Formula	Symmetry	System	Theory	Remark	Result
ordered Si2.5Ge0.5Sb4	No. 6	-	DFT (PBE)	-	calculated density 4.245 g/cc; nearest-neighbor distance averaged over all atoms 2.656 Å; a-axis lattice constant 11.00 Å; unit cell dimension b 4.383 Å; c lattice constant 11.03 Å; β angle of the conventional unit cell 119.2 °
ordered GeS0.2Te0.8	No. 139	-	PET-MAD-S 1.6 (machine-learned potential)	-	mean atomic volume 25.4 Å³/atom
LuGa2AlS6	No. 146	-	MS2	-	average electron effective mass 0.24 m0
PtSSe	-	sheet, -2% biaxial strain in its plane	PW91	doubtful	E_vac − E_VBM 6.32 eV